First-principles data

YGa$_{4}$N$_{5}$ [C2/m, monoclinic] | GGA-PBEsol | Debye temperature from elastic constants 578.3 K
LaLuO3 [P63/mmc] | GGA-PBEsol | Debye temperature from elastic constants 373.6 K
fcc Co | DFT-LDA (remark: doubtful) | Debye temperature from elastic constants 679.1 K [measured: Debye temperature 410 K (cubic)]
hexagonal diamond Si [P63/mmc] | GGA-PBEsol | Debye temperature from elastic constants 620.4 K [measured: Si (cubic, Fd-3m): Debye temperature 645 K (single crystal)]